[harmonic transition-state theory on RPBE//rev-vdW-DF2] the reaction SiHI2* → SiI2* + H* on Ni/Si-terminated NiSi(111) (remark: the surface itself rearranges; no saddle, as the path falls straight to the products): log10 of the rate constant of the forward reaction in s⁻¹ at 200 °C = 10.7, log10 of the rate constant of the forward reaction in s⁻¹ at 300 °C = 11.1, log10 of the rate constant of the forward reaction in s⁻¹ at 400 °C = 11.4
[DFT (PBEsol)] rutile-phase TiO2, (111) film at -3% biaxial strain, space group Cm, the ideal rutile cell's axes a ≤ b (remark: not checked against measurements; functionals disagree on how polar it is; the cell is polar, so this may be a frozen ferroelectric's response; undoped rutile TiO2 comes out much too soft): ionic polarization calculated from formal charges = 14.7 μC cm⁻²
[scalar-relativistic Hartree-Fock] two-atom system of uncharged K and Tc in free space, lowest-lying state found, unrestricted orbitals (remark: unlike r2SCAN's): net number of unpaired spins at a separation of 0.45 Å = 2, net number of unpaired spins at a separation of 1 Å = 0.00, net number of unpaired spins at a separation of 1.5 Å = 2, net number of unpaired spins at a separation of 1.6 Å = 2, net number of unpaired spins at a separation of 1.8 Å = 4
[CCSD(T)//ωB97X-D3(BJ)] the gas-phase dissociative electron attachment e⁻ + SbH2(SiH3) → SbH2⁻ + SiH3 (remark: not checked against measurements): 0 K thermochemical threshold energy = 1.07 eV
[ωB97X-D3(BJ)] gaseous FeF⁺, quintet, cation of: iron monofluoride: Fe–F interatomic distance = 1.696 Å
[scalar-relativistic MP2] an isolated pair of neutral S and W atoms, lowest electronic state found, spin-unrestricted (remark: unlike r2SCAN's): net number of unpaired spins at a separation of 0.7 Å = 0.00, net number of unpaired spins at a separation of 1.3 Å = 2, net number of unpaired spins at a separation of 1.4 Å = 2, net number of unpaired spins at a separation of 1.5 Å = 2, net number of unpaired spins at a separation of 1.6 Å = 2
[optB88-vdW//r2SCAN+rVV10] non-crystalline HfO2 with 6.7 surface OH groups per square nanometer, reaction Ru(tmm)(CO)3 → Ru(tmm)(CO)2* + CO (Ru(tmm)(CO)3 = tricarbonyl(trimethylenemethane)ruthenium) at a full inhibitor layer of aniline (bound by aniline + OH* → C6H6N* + H2O; 4.2 per nm²), less one molecule per cell,, in-plane cell area 1.19 nm² (remark: not checked against measurements; from a constrained structure, not a true saddle; one patch of a glass that a learned potential made): ETS relative to the separated reactants = 1.68 eV, energy barrier with respect to the adsorbed state = 2.38 eV, change in transition-state energy on inhibition, inhibited minus uninhibited, most favourable site on each surface = 1.10 eV
[HSE06 on r2SCAN geometries] amorphous InGaZnO4, Zn atom (bonded to 4 O at 1.95 to 2.02 Å), sample 3, generated by quenching, no defect introduced (remark: such values missed their lab check; a learned potential made the glass): ⁶⁷Zn NMR quadrupolar coupling parameter C_Q = -15.6 MHz
[r2SCAN+rVV10] HNEt2 adsorbed on bare W(110), not dissociated, surface concentration 0.88E14 cm-2: net atoms-in-molecules (Bader) charge on the adsorbate = 0.01 e, adsorbate-induced work-function shift, Δφ = -1.19 eV
[LAK + Boltzmann transport with a constant mean free path] fluorite-type NbH2 [Fm-3m], r2SCAN structure (remark: the same calculation in r2SCAN missed its lab check): ordinary RH at 295 K (low-field limit, negative if electron-like) = -1.34 ×10⁻¹⁰ m³/C
[r2SCAN on r2SCAN+rVV10 geometries] clean Cu(111), surface Cu atom (bonded to 9 Cu, and to C of the adsorbate; 0.1 Å above the adsorbate-free surface's top heavy atom; one of 3 alike) beside intact adsorbed CH2, surface coverage 1.14 nm⁻²: Bader effective charge of copper in the ground state = 0.14 e, QTAIM charge of Cu in the presence of the core hole, including the hole's charge = 0.63 e, CLS_max − CLS_min for Cu 2p3/2 over like atoms (initial state) = 0.28 eV
[r2SCAN+rVV10] β-Si3N4(0001) with 6.0 NH2 and 6.0 NH per nm², etch step (*N)2(*NH)SiF + PF5(g) → (*N)2SiF2···*NH(PF4) (PF5 adding across the Si-N back bond (to *NH)), 1.50 nm² cell: ΔE_ZPE of adsorption into the pre-reaction state = 0.02 eV
[transition-state theory on rev-vdW-DF2//r2SCAN+rVV10] clean AlN(000-1)-(2×2) with Al adatoms, reaction H2(g) → H* + H* (dissociative adsorption; H goes to the Al adatom and H to the N rest atom) at an adatom and the nearest rest atom (bare Al and bare N), in-plane supercell area 1.00 nm² (remark: r2SCAN+rVV10 missed its lab check on barriers): lg(r/s⁻¹) per free surface site, gas → TS, 1 Torr, 1100 °C = 3.0, lg(r/s⁻¹) per free surface site, gas → TS, 1 Torr, 1350 °C = 3.1, lg(r/s⁻¹) per free surface site, gas → TS, 1 Torr, 1600 °C = 3.3
[r2SCAN+rVV10] rs-MgO (16-f.u. supercell, 1 Mg replaced with Be), (111)-oriented film under 0% biaxial strain, space group R3m (remark: not checked against measurements): effective CN of Be atoms = 3, maximum Be displacement from the ideal position = 0.58 Å, maximum O displacement from the ideal position = 0.15 Å
[PBE0-D3(BJ) on r2SCAN+rVV10 geometries] a-Si4O5N2, reaction Si-N + H2O → Si-OH + H-N of one molecule with one Si-N bond, attack at Si bearing 2 O and 2 N, one 1.73 Å bond chosen as representative, leaving N attached to 3 Si with its other bonds 107° and 129° from it (remark: the same calculation in r2SCAN+rVV10 missed its lab check on reaction energies; a learned potential made the glass; the attacked bond doesn't fully break): energy change on reaction, starting from the free gas and the gas-free glass (negative when favoured) = 0.83 eV
[LAK + Boltzmann transport with a constant mean free path] Zr5AlSn3 [P63/mcm], r²SCAN geometry (remark: not checked against measurements): transverse ordinary magnetoresistance Δρ/ρ0 (three-axis mean, B × mean free path = 100 T·nm) = 4.5 %, transverse ordinary magnetoresistance Δρ/ρ0 (three-axis mean, B × mean free path = 1000 T·nm) = 88 %, longitudinal orbital MR ratio [ρ(B) − ρ(0)]/ρ(0) at Bℓ = 100 T nm, three-axis mean = 1.9 %, longitudinal orbital MR ratio [ρ(B) − ρ(0)]/ρ(0) at Bℓ = 1000 T nm, three-axis mean = 26 %